DFT results

With LDA, we obtain for wurtzite AlN with Ca on 8.33% of the cation sites and O on 8.33% of the anion sites (stress-free, one quasi-random Al44Ca4N44O4 cell, single domain) (remark: not checked against measurements) a piezoelectric constant e33 of 1.82 C/m2, a piezoelectric constant e31 of -0.71 C/m2, a piezoelectric constant e15 of -0.38 C/m2 and an e31,eff of a substrate-clamped thin film of -1.40 C/m2.

With r²SCAN+rVV10, we obtain for wurtzite-type Al0.67Sc0.33N with boron substituted on 16.7% of the cation sites ((0001)-oriented film at +1% biaxial strain, single Al24Sc16B8N48 special quasirandom structure, monodomain) (remark: not checked against measurements) a piezoelectric constant e33 of 2.66 C/m2, a piezoelectric constant e31 of -0.53 C/m2, a piezoelectric constant e15 of -0.24 C/m2 and an e31,eff of a substrate-clamped thin film of -2.23 C/m2.

Calculations on B4 AlN with 4.17% cation deficiency and 4.17% nitrogen deficiency in the form of charge-compensating vacancies (monodomain state, Al46N46 cell at its equilibrium lattice parameters) with LDA yield a piezoelectric constant e33 of 1.62 C/m2, a piezoelectric constant e31 of -0.58 C/m2, a piezoelectric constant e15 of -0.28 C/m2 and an e31,eff of a substrate-clamped thin film of -1.14 C/m2.

Calculations on wurtzite-type AlN with gallium substituted on 33.3% of the cation sites (zero stress, single Al32Ga16N48 SQS, monodomain state) with LDA (remark: not checked against measurements) yield a piezoelectric constant e33 of 1.29 C/m2, a piezoelectric constant e31 of -0.59 C/m2, a piezoelectric constant e15 of -0.37 C/m2 and an e31,eff of a substrate-clamped thin film of -0.94 C/m2.

With LDA, we obtain for wurtzite-type AlN with gadolinium substituted on 8.33% of the cation sites ((0001)-oriented film at -2% biaxial strain, single Al44Gd4N48 special quasirandom structure, monodomain) (remark: not checked against measurements) a piezoelectric constant e33 of 1.35 C/m2, a piezoelectric constant e31 of -0.77 C/m2, a piezoelectric constant e15 of -0.55 C/m2 and an e31,eff of a substrate-clamped thin film of -1.23 C/m2.

Calculations on wurtzite ZnO with Li on 16.7% of the cation sites and Al on 16.7% of the cation sites (stress-free, one quasi-random Zn32Li8Al8O48 cell, single domain) with r²SCAN (remark: not checked against measurements) yield a piezoelectric constant e33 of 1.22 C/m2, a piezoelectric constant e31 of -0.52 C/m2, a piezoelectric constant e15 of -0.46 C/m2 and an e31,eff of a substrate-clamped thin film of -1.10 C/m2.

With HSE06, we obtain for polar orthorhombic (Pca21) Hf0.5Zr0.5O2 with Al on 18.8% of the cation sites and compensating vacancies on 4.69% of the O sites (cell and ions relaxed to zero stress, single Hf13Zr13Al6O61 SQS cell, single-domain state, 1 along the long axis, 3 along P measured from the fluorite phase) (remark: not checked against measurements) a piezoelectric constant e33 of -2.27 C/m2, a piezoelectric constant e31 of -2.01 C/m2, a piezoelectric constant e32 of -1.72 C/m2, a piezoelectric constant e15 of -0.18 C/m2 and a piezoelectric constant e24 of 0.52 C/m2.

Calculations on polar orthorhombic Hf0.5Zr0.5O2 (space group 29) with a cation-site Ce fraction of 12.5% ((111) film with εxx = εyy = +2% in the film plane, one quasirandom Hf14Zr14Ce4O64 supercell, monodomain, index 1 for the long axis, index 3 for the polarization direction relative to fluorite) with r²SCAN+rVV10 (remark: not checked against measurements) yield a piezoelectric constant e33 of -1.53 C/m2, a piezoelectric constant e31 of -2.36 C/m2, a piezoelectric constant e32 of -1.73 C/m2, a piezoelectric constant e15 of -0.35 C/m2 and a piezoelectric constant e24 of 0.65 C/m2.

Calculations on o-HfO2 (Pca21) with 6.25 cation % Al filled layer by layer into adjacent cation planes stacked along [001] and compensating vacancies at 1.56% of the O positions (mechanically free, Hf30Al2O63 cell, monodomain, long axis as 1, polarization as 3, sign of P taken from the fluorite reference) with PBEsol (remark: not checked against measurements) yield a piezoelectric constant e33 of -1.31 C/m2, a piezoelectric constant e31 of -1.83 C/m2, a piezoelectric constant e32 of -1.33 C/m2, a piezoelectric constant e15 of -0.28 C/m2 and a piezoelectric constant e24 of 0.64 C/m2.

With PBEsol, we obtain for wurtzite AlN with B on 16.7% of the cation sites, with the dopants filling whole columns along c (stress-free, Al40B8N48 cell, single domain) (remark: not checked against measurements) a piezoelectric constant e33 of 1.61 C/m2, a piezoelectric constant e31 of -0.60 C/m2, a piezoelectric constant e15 of -0.25 C/m2 and an e31,eff of a substrate-clamped thin film of -1.14 C/m2.

Calculations on wurtzite-type GaN containing Ge at 18.8% of cation sites and charge-balancing cation vacancies at 6.25% of cation sites (zero stress, single Ga36Ge9N48 SQS, monodomain state) with r²SCAN+rVV10 (remark: not checked against measurements) yield a piezoelectric constant e33 of 0.79 C/m2, a piezoelectric constant e31 of -0.43 C/m2, a piezoelectric constant e15 of -0.30 C/m2 and an e31,eff of a substrate-clamped thin film of -0.61 C/m2.

With r²SCAN+rVV10, we obtain for wurtzite-type Al0.83Sc0.17N with gadolinium substituted on 4.17% of the cation sites (zero stress, single Al38Sc8Gd2N48 SQS, monodomain state) (remark: not checked against measurements) a piezoelectric constant e33 of 1.91 C/m2, a piezoelectric constant e31 of -0.67 C/m2, a piezoelectric constant e15 of -0.33 C/m2 and an e31,eff of a substrate-clamped thin film of -1.53 C/m2.

Calculations on wz-AlN:Ga,Lu with 4.17% Ga and 4.17% Lu as percentages of all cation sites (zero stress, single Al44Ga2Lu2N48 SQS, monodomain state) with r²SCAN (remark: not checked against measurements) yield a piezoelectric constant e33 of 1.49 C/m2, a piezoelectric constant e31 of -0.58 C/m2, a piezoelectric constant e15 of -0.31 C/m2 and an e31,eff of a substrate-clamped thin film of -1.04 C/m2.

With HSE06, we obtain for wz-AlN:In,La with 8.33% In and 8.33% La as percentages of all cation sites (zero stress, single Al40In4La4N48 SQS, monodomain state) (remark: not checked against measurements) a piezoelectric constant e33 of 1.44 C/m2, a piezoelectric constant e31 of -0.58 C/m2, a piezoelectric constant e15 of -0.46 C/m2 and an e31,eff of a substrate-clamped thin film of -1.05 C/m2.

With r²SCAN, we obtain for polar orthorhombic (Pca21) ZrO2 with Ca on 3.12% of the cation sites, compensating vacancies on 1.56% of the O sites and uncompensated vacancies on 3.12% of the O sites (stress-free, one quasi-random Zr31CaO61 cell, single domain, axis 1 the long one and 3 along the polarization as counted from fluorite) (remark: not checked against measurements) a piezoelectric constant e33 of -1.58 C/m2, a piezoelectric constant e31 of -1.28 C/m2, a piezoelectric constant e32 of -1.65 C/m2, a piezoelectric constant e15 of -0.17 C/m2 and a piezoelectric constant e24 of 0.68 C/m2.

Calculations on wurtzite-type Al0.75Sc0.25N containing Zr at 6.25% of cation sites and charge-balancing cation vacancies at 2.08% of cation sites ((0001)-oriented film at +1% biaxial strain, single Al32Sc12Zr3N48 special quasirandom structure, monodomain) with r²SCAN (remark: not checked against measurements) yield a piezoelectric constant e33 of 2.86 C/m2, a piezoelectric constant e31 of -0.60 C/m2, a piezoelectric constant e15 of -0.14 C/m2 and an e31,eff of a substrate-clamped thin film of -2.33 C/m2.

With PBEsol, we obtain for polar orthorhombic (Pca21) ZrO2 with Si on 6.25% of the cation sites ((111) film at 0% biaxial strain, one quasi-random Zr30Si2O64 cell, single domain, axis 1 the long one and 3 along the polarization as counted from fluorite) (remark: not checked against measurements) a piezoelectric constant e33 of -1.55 C/m2, a piezoelectric constant e31 of -1.52 C/m2, a piezoelectric constant e32 of -1.61 C/m2, a piezoelectric constant e15 of -0.28 C/m2 and a piezoelectric constant e24 of 0.90 C/m2.

With r²SCAN, we obtain for wurtzite-type ZnS with calcium substituted on 16.7% of the cation sites (zero stress, single Zn40Ca8S48 SQS, monodomain state) (remark: not checked against measurements; functionals disagree widely) a piezoelectric constant e33 of 0.72 C/m2.

Calculations on polar orthorhombic ZrO2 (space group 29) with a cation-site Ge fraction of 6.25% (cell and ions relaxed to zero stress, single Zr30Ge2O64 SQS cell, single-domain state, 1 along the long axis, 3 along P measured from the fluorite phase) with PBEsol (remark: not checked against measurements) yield a piezoelectric constant e33 of -1.76 C/m2, a piezoelectric constant e31 of -2.18 C/m2, a piezoelectric constant e32 of -2.04 C/m2, a piezoelectric constant e15 of -0.38 C/m2 and a piezoelectric constant e24 of 1.03 C/m2.

With LDA, we obtain for O-deficient orthorhombic Pca2_1 Hf0.75Zr0.25O2 with uncompensated vacancies on 3.12% of the O sites (cell and ions relaxed to zero stress, single Hf24Zr8O62 SQS cell, single-domain state, 1 along the long axis, 3 along P measured from the fluorite phase) (remark: not checked against measurements) a piezoelectric constant e33 of -1.90 C/m2, a piezoelectric constant e31 of -1.16 C/m2, a piezoelectric constant e32 of -1.43 C/m2, a piezoelectric constant e15 of -0.15 C/m2 and a piezoelectric constant e24 of 0.71 C/m2.

With r²SCAN, we obtain for ZrO2 in the polar orthorhombic Pca2_1 structure with La replacing 3.12% and Gd replacing 3.12% of the cations, charge-balanced by vacancies on 1.56% of the O sites (cell and ions relaxed to zero stress, single Zr30LaGdO63 SQS cell, single-domain state, 1 along the long axis, 3 along P measured from the fluorite phase) (remark: not checked against measurements) a piezoelectric constant e33 of -1.55 C/m2, a piezoelectric constant e31 of -1.74 C/m2, a piezoelectric constant e32 of -1.99 C/m2, a piezoelectric constant e15 of -0.28 C/m2 and a piezoelectric constant e24 of 0.68 C/m2.

With PBEsol, we obtain for polar orthorhombic (Pca21) HfO2 with Mg on 3.12% of the cation sites and compensating vacancies on 1.56% of the O sites ((111) film with εxx = εyy = +2% in the film plane, one quasirandom Hf31MgO63 supercell, monodomain, index 1 for the long axis, index 3 for the polarization direction relative to fluorite) (remark: not checked against measurements) a piezoelectric constant e33 of -1.20 C/m2, a piezoelectric constant e31 of -2.22 C/m2, a piezoelectric constant e32 of -1.55 C/m2, a piezoelectric constant e15 of -0.38 C/m2 and a piezoelectric constant e24 of 0.65 C/m2.

With HSE06, we obtain for wurtzite-type ZnO containing Al at 8.33% of cation sites and charge-balancing cation vacancies at 4.17% of cation sites (zero stress, single Zn42Al4O48 SQS, monodomain state) (remark: not checked against measurements) a piezoelectric constant e33 of 1.17 C/m2, a piezoelectric constant e31 of -0.53 C/m2, a piezoelectric constant e15 of -0.41 C/m2 and an e31,eff of a substrate-clamped thin film of -1.07 C/m2.

With r²SCAN, we obtain for wurtzite-type AlN with indium substituted on 8.33% of the cation sites (zero stress, single Al44In4N48 SQS, monodomain state) (remark: not checked against measurements) a piezoelectric constant e33 of 1.39 C/m2, a piezoelectric constant e31 of -0.57 C/m2, a piezoelectric constant e15 of -0.32 C/m2 and an e31,eff of a substrate-clamped thin film of -0.97 C/m2.

With PBEsol, we obtain for wurtzite GaN with Lu on 16.7% of the cation sites ((0001) film at -2% biaxial strain, one quasi-random Ga40Lu8N48 cell, single domain) (remark: not checked against measurements) a piezoelectric constant e33 of 0.75 C/m2, a piezoelectric constant e31 of -0.59 C/m2, a piezoelectric constant e15 of -0.40 C/m2 and an e31,eff of a substrate-clamped thin film of -0.87 C/m2.

Calculations on polar orthorhombic (Pca21) Hf0.5Zr0.5O2 with Sr on 3.12% of the cation sites and compensating vacancies on 1.56% of the O sites ((111) film with εxx = εyy = -2% in the film plane, one quasirandom Zr16Hf15SrO63 supercell, monodomain, index 1 for the long axis, index 3 for the polarization direction relative to fluorite) with r²SCAN+rVV10 (remark: not checked against measurements) yield a piezoelectric constant e33 of -2.05 C/m2, a piezoelectric constant e31 of -1.19 C/m2, a piezoelectric constant e32 of -1.94 C/m2, a piezoelectric constant e15 of -0.15 C/m2 and a piezoelectric constant e24 of 0.65 C/m2.

With LDA, we obtain for polar Pca2₁ HfO2 with cation-site fractions of 3.12% Sc and 3.12% Ta (cell and ions relaxed to zero stress, single Hf30ScTaO64 SQS cell, single-domain state, 1 along the long axis, 3 along P measured from the fluorite phase) (remark: not checked against measurements) a piezoelectric constant e33 of -1.45 C/m2, a piezoelectric constant e31 of -1.31 C/m2, a piezoelectric constant e32 of -1.37 C/m2, a piezoelectric constant e15 of -0.17 C/m2 and a piezoelectric constant e24 of 0.71 C/m2.

With PBEsol, we obtain for polar orthorhombic (Pca21) Hf0.5Zr0.5O2 with Ba on 3.12% of the cation sites and compensating vacancies on 1.56% of the O sites ((001) film at +2% biaxial strain, one quasi-random Zr16Hf15BaO63 cell, single domain, axis 1 the long one and 3 along the polarization as counted from fluorite) (remark: not checked against measurements) a piezoelectric constant e33 of -2.06 C/m2, a piezoelectric constant e31 of -2.97 C/m2, a piezoelectric constant e32 of -2.12 C/m2, a piezoelectric constant e15 of -0.61 C/m2 and a piezoelectric constant e24 of 0.43 C/m2.

With PBEsol, we obtain for wurtzite GaN with Zn on 8.33% of the cation sites and Hf on 8.33% of the cation sites ((0001) film at 0% biaxial strain, one quasi-random Ga40Zn4Hf4N48 cell, single domain) (remark: not checked against measurements) a piezoelectric constant e33 of 1.15 C/m2, a piezoelectric constant e31 of -0.50 C/m2, a piezoelectric constant e15 of -0.28 C/m2 and an e31,eff of a substrate-clamped thin film of -0.87 C/m2.

Calculations on wurtzite-type GaN with scandium substituted on 8.33% of the cation sites ((0001)-oriented film at 0% biaxial strain, single Ga44Sc4N48 special quasirandom structure, monodomain) with PBEsol (remark: not checked against measurements) yield a piezoelectric constant e33 of 0.95 C/m2, a piezoelectric constant e31 of -0.46 C/m2, a piezoelectric constant e15 of -0.29 C/m2 and an e31,eff of a substrate-clamped thin film of -0.75 C/m2.

Calculations on wurtzite Al0.75Sc0.25N with As on 2.08% of the anion sites (stress-free, one quasi-random Al36Sc12N47As cell, single domain) with r²SCAN (remark: not checked against measurements) yield a piezoelectric constant e33 of 2.09 C/m2, a piezoelectric constant e31 of -0.65 C/m2, a piezoelectric constant e15 of -0.24 C/m2 and an e31,eff of a substrate-clamped thin film of -1.65 C/m2.

With r²SCAN, we obtain for wz-AlN:Ca,Ge with 25% Ca and 25% Ge as percentages of all cation sites (zero stress, single Al24Ca12Ge12N48 SQS, monodomain state) (remark: not checked against measurements) a piezoelectric constant e33 of 1.29 C/m2, a piezoelectric constant e31 of -0.51 C/m2, a piezoelectric constant e15 of -0.27 C/m2 and an e31,eff of a substrate-clamped thin film of -1.03 C/m2.